wurtzite AlN, Mo_{Al}, charge -1, spin 2, about C1 symmetry, nucleus: Al with 4 N at 1.86 to 1.91 Å, 3.13 Å from the atom with the most spin by DD-PBE0 on HSE06 geometries (remark: the sign means little, as η is near 1) => quadrupole coupling constant CQ(²⁷Al) -3.57 MHz
α-Al2O3 (space group R-3c), Be on Al's site, charge +2, spin 3/2, about C3 symmetry, nucleus: Al with 6 O at 1.85 to 1.97 Å, 1.92 Å from the atom with the most spin, mean of 3 alike by DFT-HSE06 (remark: the sign means little, as η is near 1) => quadrupole coupling constant CQ(²⁷Al) -3.13 MHz, quadrupolar asymmetry parameter ηQ 0.98